Simulation summary

GGA-PBEsol run on Hf2ZrS6, atomically thin sheet, +1.5% biaxial strain in its plane (remark: doubtful) finished: me* = 0.48 m_e
RPBE run on CuPt-ordered Ga2PAs [R3m] finished: me* = 0.05 m_e
GGA-PBEsol run on monoclinic HfO2 [P21/c], +1% biaxial strain in the (010) plane finished: me* = 1.55 m_e
revPBE run on Lu3AsSe3 [R3m] finished: me* = 0.54 m_e
PW91 run on ScAlO3 [Pm-3m] finished: me* = 0.63 m_e
GGA-PBEsol run on ordered Ba0.5Sr0.5HfO3 [P4/mmm] finished: me* = 0.46 m_e
LDA run on NbSe2Br2 [C2/m] (remark: doubtful) finished: me* = 0.52 m_e
r²SCAN run on Pb2ZnSSe2 [I-4m2], on the lattice of Cd2ZnSSe2 finished: me* = 0.39 m_e
LDA run on ordered CuIn0.5Al0.5Te2 [I-4], -2.4% uniaxial strain along [110] finished: me* = 0.05 m_e
GGA-PBEsol run on Sc4InBN6 [P3m1] finished: me* = 0.34 m_e
LDA run on NaTaSO2 [P4/mmm], +2% biaxial strain in the (110) plane, other dimensions held finished: me* = 0.27 m_e
GFN1-xTB (tight binding) run on ordered W0.75Mo0.25Se2 [Imm2], -1.5% biaxial strain in the (010) plane (remark: doubtful) finished: me* = 0.61 m_e
r²SCAN run on LuAgS2 [I41/amd] finished: me* = 0.29 m_e
GGA-PBEsol run on InGaAl4P6 [C222], -1.5% uniaxial strain along [010] finished: me* = 0.35 m_e
TPSS run on CdInAlO4 [R3m], +2% uniaxial strain along [0001] (remark: doubtful: the differences between the cells may be largely numerical noise or rounding) finished: me* = 0.20 m_e
LDA run on NaAl2NbO6 [P4mm] (remark: doubtful: it relaxed to a cell whose proportions differ from the given one's by over 8%) finished: me* = 0.38 m_e